First-principles data

Task: estimate the r2SCAN+rVV10 result for amorphous HfO2 with an initial OH density of 6.7 × 10¹⁴ cm⁻², after adsorbing 1.7 × 10¹⁴ HCl cm⁻² (cell area 1.20 nm²) (remark: a rebuilt layer, which a real surface needn't reach; from a provisional projection; one patch of a glass that a learned potential made).
Answer: average ICOHP of the Cl-Hf bonds for added Cl coordinated to 1 Hf -4.14 eV and mean ICOBI per Cl–Hf bond, added Cl with 1 Hf neighbors 0.63